Computed values

[GGA-PBEsol] MgHfBi, (100) film, about 11 Å thick ({110} on the underlying tetragonal axes), with Cd for the outermost Mg: mean NN distance = 2.992 angstrom, height difference Δz between the highest and lowest atoms = 9.146 angstrom, distance from a substituted site to the nearest host atom in the film = 3.125 angstrom
[GGA-PBEsol] triclinic V2AgO6(100) slab [#2], slab thickness = 6.9 Å: mean NN distance = 1.730 angstrom, slab thickness between the outermost nuclei = 5.570 angstrom, shortest nearest-neighbor distance = 1.657 angstrom
[HSE06] monoclinic Cs2In2As2O(010) slab [#12], slab thickness = 6.5 Å: mean NN distance = 2.529 angstrom, slab thickness between the outermost nuclei = 4.775 angstrom, shortest nearest-neighbor distance = 2.000 angstrom
[HSE06] hexagonal SrO(10-11) slab [#194], slab thickness = 11.9 Å: mean NN distance = 2.385 angstrom, slab thickness between the outermost nuclei = 10.61 angstrom, shortest nearest-neighbor distance = 2.278 angstrom
[GGA-PBEsol] tetragonal NiBi4(100) slab [#125], slab thickness = 9.7 Å: mean NN distance = 2.664 angstrom, slab thickness between the outermost nuclei = 8.519 angstrom, shortest nearest-neighbor distance = 2.602 angstrom
[r²SCAN] TiRuRhIn [F-43m], (110) surface, 6.6 Å film: mean NN distance = 2.595 angstrom, slab thickness between the outermost nuclei = 5.199 angstrom, shortest nearest-neighbor distance = 2.546 angstrom
[GGA-PBEsol] cubic Cs2TlMnCl6(110) slab [#225], slab thickness = 14.9 Å: mean NN distance = 2.643 angstrom, slab thickness between the outermost nuclei = 14.08 angstrom, shortest nearest-neighbor distance = 2.246 angstrom
[GGA-PBEsol] monoclinic Ce4N2Se3(010) slab [#15], slab thickness = 9.9 Å: mean NN distance = 2.427 angstrom, slab thickness between the outermost nuclei = 8.256 angstrom, shortest nearest-neighbor distance = 2.100 angstrom
[r²SCAN] orthorhombic Au2InSn(100) slab [#59], slab thickness = 8.5 Å: mean NN distance = 2.792 angstrom, slab thickness between the outermost nuclei = 6.710 angstrom, shortest nearest-neighbor distance = 2.756 angstrom
[r²SCAN] BaZnAl3 [I-4m2], (100) surface, 13.4 Å film: mean NN distance = 2.821 angstrom, slab thickness between the outermost nuclei = 11.74 angstrom, shortest nearest-neighbor distance = 2.594 angstrom
[r²SCAN] tetragonal Rb2HgGeSe4(001) slab [#121], slab thickness = 6.9 Å: mean NN distance = 2.609 angstrom, slab thickness between the outermost nuclei = 7.014 angstrom, shortest nearest-neighbor distance = 2.247 angstrom
[r²SCAN] Ti5WZn2 [I4/mmm], (100) surface, 11.3 Å film: mean NN distance = 2.678 angstrom, slab thickness between the outermost nuclei = 9.202 angstrom, shortest nearest-neighbor distance = 2.604 angstrom